Simulation summary

According to r2SCAN+rVV10, CeCdI$_{6}$ (P$\bar{3}$1m, No. 162) has a nearest neighbours (Cd–I) of 3.00 Å and a nearest neighbours (Ce–I) of 3.02 Å.
At the HSE06 level, LiLa$_{2}$OsO$_{6}$ (P2$_{1}$/c, No. 14) shows a calculated least direct gap of 2.40 eV.
At the r2SCAN level, CePtGa (Pnma) shows a mean Bader charge (Ce) of 1.49 e, a mean Bader charge (Pt) of -1.58 e and a mean Bader charge (Ga) of 0.09 e.
According to r2SCAN, NbCoRhCu (F$\bar{4}$3m, No. 216) has a mean Bader charge (Nb) of 1.29 e, a mean Bader charge (Co) of -0.24 e, a mean Bader charge (Rh) of -0.94 e and a mean Bader charge (Cu) of -0.11 e.
At the r2SCAN shifted to the HSE06 gap level, ordered Hg$_{0.5}$Zn$_{0.5}$S (P$\bar{4}$m2, No. 115) shows a refractive index at 589 nm (across c) of 2.72 and a refractive index at 589 nm (along c) of 2.90.
At the r2SCAN level, Zr$_{2}$NiGa$_{2}$ (C2/m, No. 12) shows an electrons per atom (filled shells, Ga 4p) of 2.5 and a band centre from the Fermi level (filled shells, Ga 4p) of -2.49 eV.
According to r2SCAN, Ru$_{2}$Rh (C2/m, No. 12) has an elastic constant (C46) of 18.7 GPa.
At the r2SCAN level, LaRe$_{2}$Si$_{2}$ (Imma, No. 74) shows a plasma frequency of 2.44 eV, a rms Fermi velocity of 3.79 ×10⁵ m/s, a resistivity times mean free path of 34.0 ×10⁻¹⁶ Ω m², a lowest plasma frequency of 1.24 eV, a highest plasma frequency of 2.95 eV and a resistivity times mean free path along best axis of 23.8 ×10⁻¹⁶ Ω m².